Calculated properties

## BaOsFeO6 (P312), neutral Ar interstitial, 27-atom cell
DFT (r2SCAN) results
largest displacement of a host atom: 0.447 angstrom

## cobalt nickel germanide Co3NiGe8 (C2), neutral Ge_i defect, 36-atom supercell
DFT (r2SCAN) results
largest displacement of a host atom: 2.312 angstrom

## In2TeSe (P-3m1), neutral Xe_i defect, 32-atom supercell
r²SCAN+D3(BJ) results
largest displacement of a host atom: 2.481 angstrom

## Hf6CN2 (P-31m), neutral C_i defect, 27-atom supercell
DFT (r2SCAN) results
largest displacement of a host atom: 0.110 angstrom

## lithium barium calcium phosphide Li2BaCaP2 (P-3m1), neutral Ar_i defect, 54-atom supercell
DFT (r2SCAN) results
largest displacement of a host atom: 0.374 angstrom

## Y2Pd2Al intermetallic (P4/mbm), neutral H_i defect, 30-atom supercell
DFT (r2SCAN) results
largest displacement of a host atom: 0.120 angstrom

## LaRhGa (P4/nmm), neutral H interstitial, 24-atom cell
DFT (r2SCAN) results
largest displacement of a host atom: 0.104 angstrom

## barium calcium zinc selenide BaCaZnSe3 (Cmcm), neutral V_Se defect (6-fold site), 36-atom supercell
DFT (r2SCAN) results
largest displacement of a host atom: 0.743 angstrom

## SnHfS2Te2 (P-3m1), neutral H_i defect, 24-atom supercell
rVV10 results
largest displacement of a host atom: 0.228 angstrom

## BaPtBi intermetallic (P-6m2), neutral H_i defect, 24-atom supercell
DFT (r2SCAN) results
largest displacement of a host atom: 0.600 angstrom

## Pb2CdSn2S5 (C2/m), neutral S interstitial, 30-atom cell
hybrid DFT (HSE06) results
largest displacement of a host atom: 0.826 angstrom

## MgGa5 intermetallic (C2/m), neutral B_i defect, 36-atom supercell
DFT (r2SCAN) results
largest displacement of a host atom: 0.568 angstrom

## BaZnGa intermetallic (P-6m2), neutral Zn_i defect, 24-atom supercell
DFT (r2SCAN) results
largest displacement of a host atom: 2.421 angstrom

## NbZr4CN4 (R-3m), neutral B_i defect, 30-atom supercell
DFT (r2SCAN) results
largest displacement of a host atom: 0.529 angstrom

## Nb2VPd9 intermetallic (P4/mmm), neutral B_i defect, 24-atom supercell
DFT (r2SCAN) results
largest displacement of a host atom: 0.174 angstrom

## NiLaO6At (P312), neutral O_i defect, 27-atom supercell
DFT (r2SCAN) results
largest displacement of a host atom: 0.347 angstrom

## In2NAs (Pmc21), neutral V_In defect (site 2 of 2), 32-atom supercell
DFT (r2SCAN) results
largest displacement of a host atom: 0.631 angstrom

## In8P6AsSb (Pm), neutral As_i defect, 32-atom supercell
DFT (r2SCAN) results
largest displacement of a host atom: 1.936 angstrom

## rubidium yttrium indium chloride RbYIn2Cl6 (R3), neutral V_Cl defect (site 2 of 2), 30-atom supercell
DFT (PBEsol) results
largest displacement of a host atom: 2.078 angstrom

## TiZr2GeO8 (I-4), neutral O_i defect, 24-atom supercell
hybrid DFT (HSE06) results
largest displacement of a host atom: 0.883 angstrom

## In7P3As4 (Imm2), neutral As_i defect, 28-atom supercell
DFT (r2SCAN) results
largest displacement of a host atom: 2.168 angstrom

## Zn7HgS4Te4 (P3m1), neutral Cu_i defect, 48-atom supercell
DFT (r2SCAN) results
largest displacement of a host atom: 2.766 angstrom

## RhCo6Ni2Al3 intermetallic (Fmmm), neutral V_Al defect (next to 8 Co, 3 Ni and 1 Rh), 36-atom supercell
DFT (r2SCAN) results
remark: doubtful: the cells may differ in a second way, such as a distortion that only some of them made, so their differences needn't come from the stated change
largest displacement of a host atom: 0.384 angstrom

## La9Co2Sn3 intermetallic (P-3m1), neutral V_La defect (13-fold site), 28-atom supercell
DFT (r2SCAN) results
largest displacement of a host atom: 0.495 angstrom

## zirconium gallium antimonide Zr5Ga2Sb (Fmmm), neutral Ga_i defect, 32-atom supercell
DFT (r2SCAN) results
largest displacement of a host atom: 0.549 angstrom

## SnZrS3Se (Pmn21), neutral Sn_i defect, 24-atom supercell
r²SCAN+D3(BJ) results
remark: doubtful: the cells may differ in a second way, such as a distortion that only some of them made, so their differences needn't come from the stated change
largest displacement of a host atom: 3.295 angstrom

## Sr2MnGaO5 (Ima2), neutral Cu interstitial, 36-atom cell
DFT (r2SCAN) results
largest displacement of a host atom: 0.584 angstrom

## Be2Hf intermetallic (P6/mmm), neutral N_i defect, 36-atom supercell
DFT (r2SCAN) results
largest displacement of a host atom: 0.178 angstrom

## magnesium scandium vanadium oxide MgSc2VO6 (P1), neutral interstitial vanadium, 30-atom supercell
hybrid DFT (HSE06) results
largest displacement of a host atom: 0.440 angstrom

## Zr2Ti2NbN5 (R3m), neutral Nb-on-Zr antisite (site 2 of 2), 40-atom cell
DFT (r2SCAN) results
remark: doubtful: the cells may differ in a second way, such as a distortion that only some of them made, so their differences needn't come from the stated change
largest displacement of a host atom: 0.127 angstrom

## SrAg4In8 intermetallic (C2/m), neutral H_i defect, 26-atom supercell
DFT (r2SCAN) results
largest displacement of a host atom: 0.163 angstrom

## Al5N3O3 (Pmm2), neutral O interstitial, 44-atom cell
hybrid DFT (HSE06) results
largest displacement of a host atom: 0.639 angstrom